Simulation summary

- BaSrAu4 (space group Immm, No. 71): r2SCAN meta-GGA states at the Fermi level per eV per atom of its element (Ba 5d) 0.37, states at the Fermi level per eV per atom of its element (Sr 4d) 0.26, states at the Fermi level per eV per atom of its element (Au 5d) 0.040
- MgNiTiO(PO4)2 (space group Pnma, No. 62): r2SCAN+U energy above hull 37 meV/atom, density 3.44 g/cm³